Computed values

According to HSE06 with spin–orbit coupling, electrons in Cu3SbS3 (P212121) has a Seebeck coefficient at 600 K (doping 1e+18 per cm³) of -677 μV/K, a Seebeck coefficient at 600 K (doping 1e+19 per cm³) of -479 μV/K, a Seebeck coefficient at 600 K (doping 1e+20 per cm³) of -282 μV/K and a Seebeck coefficient at 600 K (doping 1e+21 per cm³) of -104 μV/K.
According to r2SCAN with spin–orbit coupling, electrons as charge carriers in Al4ZnO7 (C2/c) has a Seebeck coefficient at 600 K (doping 1e+18 per cm³) of -470 μV/K, a Seebeck coefficient at 600 K (doping 1e+19 per cm³) of -276 μV/K and a Seebeck coefficient at 600 K (doping 1e+20 per cm³) of -108 μV/K.
At the r2SCAN with spin–orbit coupling level, electrons as charge carriers in In3AsTeSe2 (Cm) (remark: The undoped crystal's own electrons and holes change the coefficient by 10 μV/K or more up to 10¹⁸ per cm³ at 900 K, and the second set's often at heavier doping and lower temperature too. Those values hang on the gap, and on giving electrons and holes the same relaxation time. r2SCAN usually makes a gap too narrow. HSE06 gives these bands a gap of 1.10 eV) shows a Seebeck coefficient at 600 K (doping 1e+18 per cm³) of -313 μV/K, a Seebeck coefficient at 600 K (doping 1e+19 per cm³) of -141 μV/K and a Seebeck coefficient at 600 K (doping 1e+20 per cm³) of -61 μV/K.
According to r2SCAN with spin–orbit coupling, positive charge carriers (holes) in lithium orthotantalate (P2/c) has a Seebeck coefficient at 600 K (doping 1e+18 per cm³) of 815 μV/K, a Seebeck coefficient at 600 K (doping 1e+19 per cm³) of 616 μV/K, a Seebeck coefficient at 600 K (doping 1e+20 per cm³) of 419 μV/K and a Seebeck coefficient at 600 K (doping 1e+21 per cm³) of 227 μV/K.
According to r2SCAN with spin–orbit coupling, electrons in Ba8ZrTi7O24 (I4mm) has a Seebeck coefficient at 600 K (doping 1e+18 per cm³) of -590 μV/K, a Seebeck coefficient at 600 K (doping 1e+19 per cm³) of -391 μV/K, a Seebeck coefficient at 600 K (doping 1e+20 per cm³) of -194 μV/K and a Seebeck coefficient at 600 K (doping 1e+21 per cm³) of -51 μV/K.
At the HSE06 with spin–orbit coupling level, electrons as charge carriers in PtBa5Se4 (I4/mmm) shows a Seebeck coefficient at 600 K (doping 1e+18 per cm³) of -524 μV/K, a Seebeck coefficient at 600 K (doping 1e+19 per cm³) of -326 μV/K and a Seebeck coefficient at 600 K (doping 1e+20 per cm³) of -132 μV/K.
At the HSE06 with spin–orbit coupling level, holes in Na3RuH7 (P42/mnm) (remark: The holes are so heavy that they may hop rather than move in bands, which the calculation assumes) shows a Seebeck coefficient at 600 K (doping 1e+18 per cm³) of 893 μV/K, a Seebeck coefficient at 600 K (doping 1e+19 per cm³) of 695 μV/K, a Seebeck coefficient at 600 K (doping 1e+20 per cm³) of 496 μV/K and a Seebeck coefficient at 600 K (doping 1e+21 per cm³) of 296 μV/K.
At the r2SCAN with spin–orbit coupling level, positive charge carriers (holes) in zinc gallate (Imma) shows a Seebeck coefficient at 600 K (doping 1e+18 per cm³) of 786 μV/K, a Seebeck coefficient at 600 K (doping 1e+19 per cm³) of 587 μV/K, a Seebeck coefficient at 600 K (doping 1e+20 per cm³) of 389 μV/K and a Seebeck coefficient at 600 K (doping 1e+21 per cm³) of 190 μV/K.
According to r2SCAN with spin–orbit coupling, positive charge carriers (holes) in ZnCa2Sb2 (Cmc2_1) (remark: The undoped crystal's own electrons and holes change the coefficient by 10 μV/K or more up to 10¹⁸ per cm³ at 600 K and up to 10¹⁹ at 900 K, and the second set's often at heavier doping and lower temperature too. Those values, of which some even have their sign reversed, hang on the gap, and on giving electrons and holes the same relaxation time. r2SCAN usually makes a gap too narrow. HSE06 gives these bands a gap of 0.49 eV) has a Seebeck coefficient at 600 K (doping 1e+18 per cm³) of 166 μV/K, a Seebeck coefficient at 600 K (doping 1e+19 per cm³) of 271 μV/K and a Seebeck coefficient at 600 K (doping 1e+20 per cm³) of 127 μV/K.
According to HSE06 with spin–orbit coupling, positive charge carriers (holes) in ordered Cd0.5Zn0.5Se (P3m1) has a Seebeck coefficient at 600 K (doping 1e+18 per cm³) of 562 μV/K, a Seebeck coefficient at 600 K (doping 1e+19 per cm³) of 368 μV/K, a Seebeck coefficient at 600 K (doping 1e+20 per cm³) of 200 μV/K and a Seebeck coefficient at 600 K (doping 1e+21 per cm³) of 80 μV/K.
According to HSE06 with spin–orbit coupling, electrons in BaTaSbO6 (P-31c) has a Seebeck coefficient at 600 K (doping 1e+18 per cm³) of -623 μV/K, a Seebeck coefficient at 600 K (doping 1e+19 per cm³) of -425 μV/K, a Seebeck coefficient at 600 K (doping 1e+20 per cm³) of -228 μV/K and a Seebeck coefficient at 600 K (doping 1e+21 per cm³) of -54 μV/K.
At the HSE06 with spin–orbit coupling level, electrons in BiV3O9 (C2221) (remark: The electrons are so heavy that they may hop rather than move in bands, which the calculation assumes) shows a Seebeck coefficient at 600 K (doping 1e+18 per cm³) of -773 μV/K, a Seebeck coefficient at 600 K (doping 1e+19 per cm³) of -574 μV/K, a Seebeck coefficient at 600 K (doping 1e+20 per cm³) of -375 μV/K and a Seebeck coefficient at 600 K (doping 1e+21 per cm³) of -173 μV/K.